DFT results

formula & space group & functional & absorption cross section per unit volume of a small sphere in water from 400 to 700 nm [μm²/μm³] & absorption cross section per unit volume of a small sphere in water from 700 to 1350 nm [μm²/μm³] \\
\hline
CuAu2Zn & P4/mmm & DFT (r2SCAN) & 25 & 1.2 \\
tetragonal Mg5YCa2 & No. 139 & DFT (r2SCAN) & 24 & 5.6 \\
hexagonal MnZr3Sc3Te2 & No. 189 & DFT (r2SCAN) & 16 & 5.2 \\
tetragonal GaPt4Mg5 & No. 123 & DFT (r2SCAN) & 18 & 2.5 \\